Calculated properties

1. orthorhombic Zn2Ir3Fe [Cmmm, No. 65]: PBEsol+DMFT maximum dynamically screened moment of a d shell in the paramagnetic state 2.715 μB, maximum equal-time d-shell moment 2.918 μB
2. InGaAl2P4 [P2221]: r²SCAN0 computed width of the largest electronic gap close to E_F 3.042 eV, computed HOMO-LUMO energy gap ΔE_HL 3.042 eV
3. Sc2RuBi [P4/mmm], (110) surface, 6.9 Å film: r2SCAN meta-GGA (remark: doubtful) DOS within ~0.2 eV of E_F 0.713 states/eV per atom
4. rhombohedral Cd4MgTe5 [R3m, No. 160], Bi_Te (site 4 of 5), 1 in every 20 substituted: r2SCAN meta-GGA a 4.618 angstrom, lattice constant c 56.97 angstrom, average distance from the dopant site to its 4 nearest neighbors 2.873 angstrom, ΔV_atom/V_atom 0.310 %
5. trigonal BiSnCuCo(11-20) surface [P3m1, No. 156], 8.1 Å thick film: HSE06 hybrid DFT work function Φ 4.49 eV
6. orthorhombic Al2InNP2(100) surface [Imm2, No. 44], 3.8 Å thick film: HSE12s E_vac − E_VBM 6.39 eV
7. monoclinic VZr2NaF11 [C2/m, No. 12], S_F (site 4 of 5), 1 in every 22 substituted: LC-ωPBE computed HOMO-LUMO energy gap ΔE_HL 4.690 eV, total spin moment per cell 5 μB, largest atomic spin magnetic moment 2.366 μB
8. tetragonal Bi5GaBa2 [I4mm, No. 107], neutral V_Ba, calculated in a cell of 32 atoms: DFT-LDA DOS within ~0.4 eV of E_F 0.522 states/eV per atom
9. trigonal Rh2SrO6 [P-31m, No. 162]: r2SCAN meta-GGA ΔE_f -1.32 eV atom⁻¹
10. monoclinic Mo2TiZr3N6 [C2/m, No. 12]: MACE-MPA-0 (machine-learned potential) average volume per atom 11.5 Å³ per atom
11. monoclinic ZrTl4S4 [C2/m, No. 12], Ca_Tl (4-fold site), 1 in every 12 substituted: rVV10 (remark: doubtful) total spin moment per cell 0.248 μB, largest atomic spin magnetic moment 0.049 μB
12. rhombohedral InAl3Cd2O8 [R-3m, No. 166]: sX-LDA (remark: doubtful: it includes the strain energy of another functional's geometry) mixing enthalpy with respect to Fd-3m CdIn2O4 and Fd-3m CdAl2O4 24.16 meV per atom
13. monoclinic La3Mg2C [P2/m, No. 10]: r2SCAN meta-GGA average volume per atom 28.3 Å³ per atom
14. orthorhombic Al4SrBaS4Se4 [C222, No. 21]: DFT (PBEsol) (remark: doubtful: the result may have an error that comes from the set-up or the analysis) electron effective mass m* 0.41 m_e
15. Ca2Zn3Ge [Pmc21], (110) surface, 7.6 Å film: HISS computed VBM–CBM gap 0.00 eV
16. LaTaGe [P4/nmm], (100) surface, 4.0 Å film: DFT (PBEsol) DOS within ~0.2 eV of E_F 0.983 states/eV per atom